crystal	system	theory	remark	isotropic ⁴⁷Ti hyperfine coupling a [MHz]	axial ⁴⁷Ti hyperfine coupling b (A∥ = a + 2b) [MHz]
rutile titania	Ti-site Ir (IrTi), charge +3, spin 1, about D2h symmetry, nucleus: Ti with 6 O at 1.91 to 2.09 Å, 3.65 Å from the atom with the most spin, mean of 4 alike	PBEsol on HSE06 geometries	hardly checked against measurements for such a metal; the ground state is unsure	-1.12	-0.20